Calculated properties

monoclinic sodium lithium copper arsenide Na₁₀LiCuAs₄ [P2/m, No. 10]
functional: PBEsol
mean Cu–neighbor distance (2 nearest neighbors): 2.299 Å
mean Li–neighbor distance (2 nearest neighbors): 2.383 Å